Computed values

formula & symmetry & system & functional & remark & E_f [eV] \\
\hline
K₂TaSnO₆ & Fm3̄m, #225 & neutral interstitial O (Oᵢ), relative to the pure elements, supercell of 30 atoms & DFT-HSE06 & doubtful: it includes the strain energy of another functional's geometry & 1.85 \\
Ni2AuSn4 & R-3m & neutral Ni interstitial, 28-atom cell, from the pure elements & DFT-PBEsol & - & 0.05 \\
Mg₂Ga₅ & I4/mmm, #139 & neutral Ga vacancy (V_Ga) (8-fold site), Mg-rich environment, 28 atoms per supercell & DFT (LDA) & doubtful: it includes the strain energy of another functional's geometry & 0.95 \\
Pt₂S₂SeTe & Cm, #8 & neutral S vacancy (V_S) (site 2 of 4), relative to the pure elements, supercell of 36 atoms & rVV10 & - & 1.59 \\
Pt₅Cu₃ & P1, #1 & neutral Pt vacancy (V_Pt) (site 1 of 5), Cu-rich environment, 24 atoms per supercell & r²SCAN+rVV10 & - & 1.38 \\
CoGa5 & I4/mcm & neutral B interstitial, 24-atom cell, Co-rich & PET-OMat-S (machine-learned potential) & - & 1.65 \\
Ga3P2As & Cc & neutral Cu interstitial, 36-atom cell, from the pure elements & r²SCAN+D3(BJ) & - & 2.49 \\
Ba2ZnAsSb & P21/m & neutral As vacancy, 30-atom cell, from the pure elements & DFT-HSE06 & doubtful: it includes the strain energy of another functional's geometry & 2.70 \\
In₆AlP₆As & R3m, #160 & neutral P vacancy (V_P) (site 2 of 6), relative to the pure elements, supercell of 42 atoms & DFT-PBEsol & doubtful: it relaxed to a cell whose proportions differ from the given one's by over 8% & 2.28 \\
TiAl₃N₄ & I4/mmm, #139 & neutral N vacancy (V_N) (next to 5 Al and 1 Ti), relative to the pure elements, supercell of 40 atoms & DFT-PBEsol & - & 4.35 \\
ZrSn₃S₇Te & P3m1, #156 & neutral Te on the Sn site (Te_Sn) (site 3 of 3), relative to the pure elements, supercell of 36 atoms & r²SCAN+D3(BJ) & - & 1.88 \\
RbAgInCl₆ & C2, #5 & neutral interstitial Ag (Agᵢ), relative to the pure elements, supercell of 27 atoms & DFT-r2SCAN & - & -1.22 \\
AuSb & Fm3̄m, #225 & neutral interstitial Ar (Arᵢ), Sb-rich environment, 32 atoms per supercell & AM05 & doubtful: it includes the strain energy of another functional's geometry & 2.73 \\
LaPdAuSn₂ & P4/nmm, #129 & neutral Au vacancy (V_Au), relative to the pure elements, supercell of 30 atoms & DFT-r2SCAN & - & 0.96 \\
NbW2S5Te & - & neutral S vacancy (site 4 of 5) in a sheet, 27-atom cell, from the pure elements & DFT-r2SCAN & - & 3.01 \\
ScPoBr & Pmmn, #59 & neutral Po on the Br site (Po_Br), relative to the pure elements, supercell of 24 atoms & SG4 & doubtful: it includes the strain energy of another functional's geometry & 2.27 \\
Ba₂ZrTiO₆ & Fm3̄m, #225 & neutral interstitial Li (Liᵢ), relative to the pure elements, supercell of 40 atoms & SevenNet-0+D3(BJ) (machine-learned potential) & - & 0.56 \\
AuCu₂Zn & P4/mmm, #123 & neutral Cu on the Zn site (Cu_Zn), relative to the pure elements, supercell of 32 atoms & DFT-r2SCAN & - & 0.32 \\
NbCuAl & I4mm, #107 & neutral interstitial H (Hᵢ), relative to the pure elements, supercell of 27 atoms & SevenNet-l3i5 (machine-learned potential) & - & -0.19 \\
NbPd5Zn & P4/mmm & neutral Zn vacancy, 28-atom cell, from the pure elements & DFT-HSE06 & doubtful: it includes the strain energy of another functional's geometry & 2.70 \\
AgCu₂ & C2/m, #12 & neutral Cu vacancy (V_Cu) (site 3 of 3), Ag-rich environment, 36 atoms per supercell & PET-MAD-S 1.6 (machine-learned potential) & - & 0.95 \\
Y₂ZnAl₃ & Fmmm, #69 & neutral Zn vacancy (V_Zn), relative to the pure elements, supercell of 36 atoms & AM05 & doubtful: it includes the strain energy of another functional's geometry & 1.96 \\
Y₆CuBi₂ & P31m, #157 & neutral Bi on the Y site (Bi_Y) (11-fold site), relative to the pure elements, supercell of 27 atoms & PET-OMat-S (machine-learned potential) & - & 0.36 \\
CaYPd₈B₂ & P3̄1m, #162 & neutral Y on the Pd site (Y_Pd) (13-fold site), relative to the pure elements, supercell of 36 atoms & OFR2 & doubtful: it includes the strain energy of another functional's geometry & 0.74 \\